First-principles data

Formula; Space group; Case; Method; Remark; Result
hexagonal Y₃Ge₅; P6̄2c, No. 190; Lu substituting for Y, 1/12 substitution; N12; -; density of states within about 0.4 eV of the Fermi level 0.325 states/eV per atom
KZnP; P6₃/mmc, No. 194; (112̄0) surface plane, slab thickness = 6.1 Å; HISS; -; calculated smallest direct gap 2.003 eV
Ga₃AlAs₄; P3m1, No. 156; Te substituting for As (site 6 of 8), 1/24 substitution; PBEsol; doubtful; substitution energy 0.80 eV
TaSi₃C₄; Amm2, No. 38; neutral interstitial Li atom, 32-atom host supercell; vdW-DF-cx; -; density of states within about 0.4 eV of the Fermi level 0.276 states/eV per atom
Ag₃Sn₄; P1̄, No. 2; Zn substituting for Ag (10-fold site), 1/15 substitution; r2SCAN; -; "lattice constant a 4.435 Å; lattice constant b 5.862 Å; lattice constant c 6.993 Å; mean distance from the doped site to its 10 nearest neighbours 2.930 Å; change in volume per atom -0.237 %"
SrZrCu10; Pmmm; Pd substituting for Cu (site 2 of 5), 1 in 20; r2SCAN+SOC; -; density of states within about 0.4 eV of the Fermi level 0.509 states/eV per atom
La₂Au₄Zn₂AlGa; C222, No. 21; -; SOGGA; -; formation energy -0.60 eV per atom
Ga₆P₅Sb; Cm, No. 8; -; r2SCAN; -; volume 21.6 Å³ per atom
Rb₂Cs₂Au₈As₃P; C222, No. 21; -; PBEsol; -; volume 32.8 Å³ per atom
InGa₂BAs₄; R3m, No. 160; (112̄0) surface plane, slab thickness = 5.9 Å; HSE06; -; ionization potential 4.93 eV
HfZr₅Ru₄; P4/mmm, No. 123; (110) surface plane, slab thickness = 6.9 Å; r2SCAN; -; surface energy 2.09 J/m²
RuSn₂; I4/mcm, No. 140; In substituting for Ru, 1/8 substitution; PBEsol; -; density of states within about 0.4 eV of the Fermi level 0.508 states/eV per atom
Sr₂Ag₃Zn₄Sn; P4̄m2, No. 115; -; BEEF-vdW; -; density of states within about 0.4 eV of the Fermi level 0.456 states/eV per atom
Nb₂Co₇; C2/m, No. 12; -; PBEsol; -; lowest optical phonon at the zone centre (negative if imaginary) 89.27 cm⁻¹
SiS₂; P2₁/c, No. 14; Zn substituting for Si, 1/12 substitution; MACE-MPA-0+D3(BJ) (machine-learned potential); -; substitution energy 1.89 eV
Mg₅S₄Se; I4/mmm, No. 139; (100) surface plane, slab thickness = 5.6 Å; HISS; -; electron affinity 3.55 eV
Sc₂NO; R3̄m, No. 166; Zr substituting for Sc, 1/26 substitution; r2SCAN; -; "lattice constant a 3.158 Å; lattice constant c 15.57 Å; mean distance from the doped site to its 6 nearest neighbours 2.277 Å; change in volume per atom 0.348 %"
MgPt₃O₈; R3̄m, No. 166; neutral interstitial Cu atom, vs. pure elements, 48 atoms/cell; r2SCAN+D3(BJ); -; formation energy -1.82 eV
Hf₃WC₄; C2/m, No. 12; (010) surface plane, slab thickness = 8.0 Å; r2SCAN; -; surface energy 3.32 J/m²
SrMgZn₂F₈; Cmmm, No. 65; (100) surface plane, slab thickness = 10.1 Å; r2SCAN+D3(BJ); -; ionization potential 8.69 eV
TaS2; R-3m; Pb substituting for Ta, 1 in 8; HSE06+D3(BJ); -; substitution energy 4.65 eV
MgScPt; P6̄2m, No. 189; (101̄0) surface plane, slab thickness = 12.3 Å; PBEsol; -; work function 3.45 eV
SrLa₃Zn₂; P4/mmm, No. 123; Al substituting for Zn, 1/8 substitution; HSEsol; -; density of states within about 0.4 eV of the Fermi level 0.869 states/eV per atom
Ni₂AuSn₂; P3m1, No. 156; -; r2SCAN+rVV10; -; density of states within about 0.4 eV of the Fermi level 0.365 states/eV per atom
Hf₃TiS₇Se; Cm, No. 8; neutral S vacancy (site 6 of 7), vs. pure elements, 36 atoms/cell; LDA; doubtful: it includes the strain energy of another functional's geometry; formation energy 3.04 eV
PbCdSnS₃; P3m1, No. 156; (112̄0) surface plane, slab thickness = 8.1 Å; PBEsol+D3; -; ionization potential 4.74 eV
U₄CoPt₃Sn₂; Amm2, No. 38; -; SevenNet-0 (machine-learned potential); -; volume 21.2 Å³ per atom
Nb₂VAu₂; I4/mmm, No. 139; (001) surface plane, slab thickness = 15.2 Å; r2SCAN+SOC; -; work function 4.82 eV
Rb₂InBiBr₄Cl₂; P1, No. 1; -; PET-MAD-S 1.6 (machine-learned potential); -; bulk modulus 12 GPa
Ba₂In₃Bi₂; -; thin film exposing the (100) face, approximately 12 Å thick, indexed in the ordered unit cell, with Sb on the outermost Bi sites; r2SCAN; -; work function 3.35 eV
Y₆As₂Sb₃Bi; P1̄, No. 2; Sn substituting for Sb (site 2 of 2), 1/12 substitution; HSE06; -; density of states within about 0.4 eV of the Fermi level 0.141 states/eV per atom
Ti₄VO₈; C2/m, No. 12; neutral Ti vacancy (site 1 of 3), 26-atom host supercell; GAM; -; "density of states within about 0.4 eV of the Fermi level 0.417 states/eV per atom; spin polarisation near the Fermi level 55.49 %; largest spin moment on one atom 1.694 μB"